Simulation summary

## Mo((CH3)3CN)(N(CH3)2)* → Mo(N(CH3)2)* + (CH3)3CN* on the Mo(110) surface
RPBE//rev-vdW-DF2 results
remark: this method puts whole depositions too far uphill
reaction energy (each species adsorbed separately): -0.32 eV